First-principles data

Sr3Fe2O5Cl2 (space group I4/mmm) by r2SCAN+U -> modulus of rigidity (G) 44.8 GPa, tensile modulus 112 GPa, Poisson coefficient 0.25, ρ 4.67 g/cm^3, bulk modulus −V(∂P/∂V) 65.6 GPa, Ranganathan–Ostoja-Starzewski anisotropy index 1.4
EuPdP (space group P63/mmc) by r²SCAN -> modulus of rigidity (G) 39.7 GPa, tensile modulus 104 GPa, Poisson coefficient 0.31, ρ 7.76 g/cm^3, bulk modulus −V(∂P/∂V) 84.5 GPa, Ranganathan–Ostoja-Starzewski anisotropy index 0.30
Er2Rh3Si (space group R-3m) by r²SCAN -> modulus of rigidity (G) 62.2 GPa, tensile modulus 165 GPa, Poisson coefficient 0.33, ρ 11.1 g/cm^3, bulk modulus −V(∂P/∂V) 160 GPa, Ranganathan–Ostoja-Starzewski anisotropy index 1.3
Ta3V8Mo (space group P3m1) by r²SCAN -> modulus of rigidity (G) 74.3 GPa, tensile modulus 200 GPa, Poisson coefficient 0.35, ρ 9.83 g/cm^3, bulk modulus −V(∂P/∂V) 215 GPa, Ranganathan–Ostoja-Starzewski anisotropy index 0.06
Mg2Pd2Pt4B (space group I4/mmm) by r²SCAN -> modulus of rigidity (G) 62.1 GPa, tensile modulus 168 GPa, Poisson coefficient 0.35, ρ 13.3 g/cm^3, bulk modulus −V(∂P/∂V) 185 GPa, Ranganathan–Ostoja-Starzewski anisotropy index 0.24
SrGaN (space group P4/nmm) by r²SCAN -> modulus of rigidity (G) 18.6 GPa, tensile modulus 50.8 GPa, Poisson coefficient 0.37, ρ 5.08 g/cm^3, bulk modulus −V(∂P/∂V) 62.4 GPa, Ranganathan–Ostoja-Starzewski anisotropy index 19
C10H13O11Pr (space group P-1) by r2SCAN+rVV10 -> modulus of rigidity (G) 12.0 GPa, tensile modulus 31.5 GPa, Poisson coefficient 0.31, ρ 2.28 g/cm^3, bulk modulus −V(∂P/∂V) 24.7 GPa, Ranganathan–Ostoja-Starzewski anisotropy index 2.2
Sc6Sn2O (space group P-3m1) by r²SCAN -> modulus of rigidity (G) 49.3 GPa, tensile modulus 124 GPa, Poisson coefficient 0.26, ρ 4.84 g/cm^3, bulk modulus −V(∂P/∂V) 85.1 GPa, Ranganathan–Ostoja-Starzewski anisotropy index 0.10
As2TeSe2 (space group C2/m) by r2SCAN+rVV10 -> modulus of rigidity (G) 18.2 GPa, tensile modulus 44.5 GPa, Poisson coefficient 0.22, ρ 5.55 g/cm^3, bulk modulus −V(∂P/∂V) 23.1 GPa, Ranganathan–Ostoja-Starzewski anisotropy index 2.0
Mg2RuIn (space group Imm2) by r²SCAN -> modulus of rigidity (G) 58.4 GPa, tensile modulus 143 GPa, Poisson coefficient 0.23, ρ 6.27 g/cm^3, bulk modulus −V(∂P/∂V) 86.7 GPa, Ranganathan–Ostoja-Starzewski anisotropy index 2.0
NH4Sn(SO4)F (space group P21/c) by r2SCAN+rVV10 -> modulus of rigidity (G) 12.2 GPa, tensile modulus 31.6 GPa, Poisson coefficient 0.30, ρ 3.09 g/cm^3, bulk modulus −V(∂P/∂V) 24.0 GPa, Ranganathan–Ostoja-Starzewski anisotropy index 0.96
MgZrPd4Zn2 (space group P4/mmm) by r²SCAN -> modulus of rigidity (G) 27.3 GPa, tensile modulus 76.9 GPa, Poisson coefficient 0.41, ρ 8.98 g/cm^3, bulk modulus −V(∂P/∂V) 141 GPa, Ranganathan–Ostoja-Starzewski anisotropy index 16
Mg2IrBi (space group P4/mmm) by r²SCAN -> modulus of rigidity (G) 15.2 GPa, tensile modulus 42.4 GPa, Poisson coefficient 0.39, ρ 9.08 g/cm^3, bulk modulus −V(∂P/∂V) 56.8 GPa, Ranganathan–Ostoja-Starzewski anisotropy index 18
TiTaP2 (space group P-3m1) by r²SCAN -> modulus of rigidity (G) 94.8 GPa, tensile modulus 239 GPa, Poisson coefficient 0.26, ρ 7.67 g/cm^3, bulk modulus −V(∂P/∂V) 155 GPa, Ranganathan–Ostoja-Starzewski anisotropy index 2.3
La2Cu4Ge3Si (space group P-4m2) by r²SCAN -> modulus of rigidity (G) 51.9 GPa, tensile modulus 133 GPa, Poisson coefficient 0.28, ρ 7.25 g/cm^3, bulk modulus −V(∂P/∂V) 103 GPa, Ranganathan–Ostoja-Starzewski anisotropy index 0.20
Mn2IBr2F (space group P3m1) by r2SCAN+U+rVV10 -> modulus of rigidity (G) 10.2 GPa, tensile modulus 27.6 GPa, Poisson coefficient 0.35, ρ 4.84 g/cm^3, bulk modulus −V(∂P/∂V) 28.8 GPa, Ranganathan–Ostoja-Starzewski anisotropy index 1.0
Ba2Bi3 (space group Immm) by r2SCAN+rVV10 -> modulus of rigidity (G) 18.3 GPa, tensile modulus 47.1 GPa, Poisson coefficient 0.29, ρ 7.78 g/cm^3, bulk modulus −V(∂P/∂V) 36.9 GPa, Ranganathan–Ostoja-Starzewski anisotropy index 0.65
Cu3Ni4ZrO12 (space group Im-3) by r2SCAN+U -> modulus of rigidity (G) 86.1 GPa, tensile modulus 229 GPa, Poisson coefficient 0.33, ρ 6.41 g/cm^3, bulk modulus −V(∂P/∂V) 223 GPa, Ranganathan–Ostoja-Starzewski anisotropy index 0.00
La2Rh2Ga (space group Cmce) by r²SCAN -> modulus of rigidity (G) 10.6 GPa, tensile modulus 30.6 GPa, Poisson coefficient 0.44, ρ 8.34 g/cm^3, bulk modulus −V(∂P/∂V) 77.1 GPa, Ranganathan–Ostoja-Starzewski anisotropy index 5.7
TaW (space group Imma) by r²SCAN -> modulus of rigidity (G) 91.6 GPa, tensile modulus 245 GPa, Poisson coefficient 0.34, ρ 18 g/cm^3, bulk modulus −V(∂P/∂V) 255 GPa, Ranganathan–Ostoja-Starzewski anisotropy index 0.07
ordered PdIn0.5Ga2.5 (space group Immm) by r²SCAN -> modulus of rigidity (G) 18.3 GPa, tensile modulus 51.6 GPa, Poisson coefficient 0.41, ρ 8.05 g/cm^3, bulk modulus −V(∂P/∂V) 90.3 GPa, Ranganathan–Ostoja-Starzewski anisotropy index 8.1
AgSn3Te4 (space group I4/mmm) by r2SCAN+rVV10 -> modulus of rigidity (G) 22.7 GPa, tensile modulus 59.3 GPa, Poisson coefficient 0.31, ρ 6.87 g/cm^3, bulk modulus −V(∂P/∂V) 51.8 GPa, Ranganathan–Ostoja-Starzewski anisotropy index 2.0
Na2Ga3Sb3 (space group Pnma) by r2SCAN+rVV10 -> modulus of rigidity (G) 24.2 GPa, tensile modulus 59.7 GPa, Poisson coefficient 0.23, ρ 4.98 g/cm^3, bulk modulus −V(∂P/∂V) 35.5 GPa, Ranganathan–Ostoja-Starzewski anisotropy index 0.46
LaCoSi2 (space group R-3m) by r²SCAN -> modulus of rigidity (G) 63.0 GPa, tensile modulus 161 GPa, Poisson coefficient 0.28, ρ 5.88 g/cm^3, bulk modulus −V(∂P/∂V) 121 GPa, Ranganathan–Ostoja-Starzewski anisotropy index 1.5